At the r2SCAN ΔSCF on r2SCAN+rVV10 geometries level, a C atom (in C8H24GeO2SbSi2; bonded to 3 H and Si; one of 6 alike) of the adsorbed product of the step O-Ge(OMe)3* + Sb(SiMe3)3 → O-Ge(OMe)2(Sb(SiMe3)2)* + SiMe3(OMe) (earlier: Ge(OMe)4 binds at O-H and loses OMe as MeOH) on (101) surface of α-cristobalite SiO₂ with a single-silanol density of 4.9 nm⁻² (coverage 0.61 × 10¹⁴ cm⁻²) (remark: not checked against measurements; the product may have lower forms; less sure, as electrons probably drifted into a level that the hole pulls down) shows a core-level C 1s binding-energy shift (relative to C bonded to 3 H and Si in gaseous Sb(SiMe3)3) of 0.16 eV and a final-state (screening) part of the C 1s shift (relative to C bonded to 3 H and Si in gaseous Sb(SiMe3)3) of -0.59 eV.

At the PBEsol ΔSCF on r2SCAN+rVV10 geometries level, a C atom (in C5H7O2; bonded to 3 H and C; one of 2 alike) of reacted acetylacetone (enol) (split into C5H7O2 (on N and Si) and H (on N)) on clean β-Si₃N₄(0001) slab (coverage 0.67 × 10¹⁴ cm⁻²) (remark: not checked against measurements; the surface is metastable, as it has a lower form; other products may be lower) shows a C 1s binding energy shift referenced to gas-phase 2,4-pentanedione (C bonded to 3 H and C), mean over 2 such atoms of -0.93 eV.

At the PBEsol ΔSCF on r2SCAN+rVV10 geometries level, a C atom (bonded to H and 2 C, and to Al of the surface) of intact adsorbed MgCp2 on Al₂O₃ (amorphous, 7.2 surface F per nm²) (coverage 0.90 × 10¹⁴ cm⁻²) (remark: not checked against measurements; one small patch, and a learned potential made the glass; the surface is metastable, as it has a lower form; partly dissociated, with a bond stretched by over 18%; a bond of the surface opens) shows a C 1s XPS chemical shift vs. C bonded to H, 2 C and Mg in gaseous Cp2Mg of 0.82 eV.

According to PBEsol ΔSCF on r2SCAN+rVV10 geometries, a C atom (bonded to 3 H and Al; one of 2 alike) of intact adsorbed AlMe3 on fluorinated monoclinic HfO2(-111), with 18.3 F per nm² (coverage 0.76 per nm²) (remark: not checked against measurements; the surface is metastable, as it has a lower form; partly dissociated, with a bond stretched by over 18%; at best metastable, as a reacted form is lower; a bond of the surface opens) has a C 1s core-level shift (CLS) referenced to C coordinated by 3 H and Al in the free AlMe3 molecule of 0.17 eV.

At the HSE06 ΔSCF on r2SCAN+rVV10 geometries level, a C atom (in C4H12HfN2; bonded to 3 H and N; one of 4 alike) of the adsorbed product of the step Hf(NMe2)3* → Hf(NMe2)2* + NMe2* (earlier: Hf(NMe2)4 dissociates at its bond to NMe2) on pristine (1̄11) facet of m-ZrO₂ (coverage 0.75 × 10¹⁴ cm⁻²) (remark: not checked against measurements; the product may have lower forms) shows a C 1s CLS referenced to C bonded to 3 H and N in free Hf(NMe2)4, average of 8 like atoms of -0.02 eV.

At the r2SCAN ΔSCF level, a complex of Cl at the C position and Ga at the Si position in 4H-SiC (4H polytype, charge +2, on the C site with 4 Si at 1.89 Å and the Si site with 4 C at 1.89 to 1.90 Å, atom: C with 3 Si at 1.85 to 1.87 Å and 1 Ga at 1.93 Å, 1.9 Å from the defect) (remark: such values missed their lab check) shows a C 1s XPS chemical shift vs. the equivalent site in the defect-free crystal of 0.39 eV, a C 1s core-level binding energy shift relative to the average over C sites in the perfect crystal of 0.41 eV, an initial-state component of the carbon 1s XPS chemical shift, referenced to the same crystallographic site in the defect-free host of 0.46 eV and a ΔEB(C 1s) due to final-state effects (vs. the same site in the pristine host) of -0.07 eV.